Computed values

1. ordered GaTe0.5Se0.5 [Ima2, #46], under biaxial strain of +3% in the (001) plane: rMS-RPBEl V/N 27 Å³/atom